{"formula": "MgSnP2", "sg": "P-4m2", "case": "temperature: 300", "xc": "Boltzmann equation in r2SCAN", "isotropic average of the lattice thermal conductivity at 300 K at the r2SCAN level [W/m-K]": 28.2, "smallest eigenvalue of the κL tensor at 300 K (r2SCAN-BTE) [W/m-K]": 22.54, "lattice thermal conductivity anisotropy ratio κ_max/κ_min at 300 K (BTE, r2SCAN)": 1.38, "mean relative phonon linewidth at 300 K (BTE, r2SCAN) [%]": 0.67, "Wigner coherence term as a fraction of the total lattice thermal conductivity at 300 K (r2SCAN, Boltzmann transport) [%]": 0.16}